Calculated properties

Calculations on Hg2SeS [Cm] with r²SCAN yield a cell volume per atom of 28 Å³/atom.